Calculated properties

| Crystal | Theory | d_min(adatom–Ir) at the saddle point of the lowest-energy hopping path [Å] | Saddle-point height over the outermost atom of the clean surface, lowest-energy hopping path [Å] | q_Bader at the saddle point of the easiest hop [e] | Unsigned Hirshfeld spin moment of the adatom in the transition state for the easiest hop [μB] |
|---|---|---|---|---|---|
| single Y adatom on the Ir(100) surface | r2SCAN+rVV10 | 2.58 | 2.16 | 1.61 | 0.00 |